Simulation summary

substrate-free Hf0.5Zr0.5O2 film 8 cation layers thick, cut parallel to the (112) plane of the tetragonal P42/nmc crystal, indexed with a = 3.6 Å, b = 3.6 Å, c = 5.2 Å, alternating Hf/Zr layers, coverage of 2 H2O per 37 Å² surface cell on each side by one-shot HSE06 on r²SCAN+rVV10 orbitals and geometries (remark: not checked against measurements; it may have no barrier to the lower form; sensitive to the arrangement of H; only metastable; the k-mesh can miss a band edge) -> electron affinity (from the bulk band edge, face with the higher vacuum level) 1.62 eV, electron affinity (from the bulk band edge, face with the lower vacuum level) 1.16 eV